First-principles data

Within LAK on r2SCAN geometries, a Ga atom (bonded to 4 O; 3.87 Å from the defect) at an O vacancy (charge 0; the missing O was bonded to 2 In and 1 Zn; nearest metals Zn at 1.6 Å, In at 1.9 Å, In at 1.9 Å, Ga at 3.3 Å and Zn at 3.6 Å) in a-InGaZnO4 (cooling rate 3 K/ps) (remark: such values missed their lab check; a learned potential made the glass) is found to have a quadrupole interaction constant C_Q of the ⁷¹Ga nucleus of -10.3 MHz.